First-principles data

1. monoclinic HfGe₃O₈ (No. 12): HSE06@PBE calculated electronic band gap 4.06 eV
2. monoclinic hafnium carbide (Hf₆C₅) (No. 12), (110) surface plane, 14.1-Å-thick slab: PBE density of states N(E) averaged over approximately EF ± 0.2 eV 0.369 states/eV per atom
3. orthorhombic indium(I) chloride (No. 63), (100) surface plane, 6.4-Å-thick slab: HSE06@PBE CBM depth below vacuum 3.22 eV
4. BeCd4Se2Te3 (Cm), (010) surface, 6.5 Å film: PBEsol+D3 CBM depth below vacuum 3.83 eV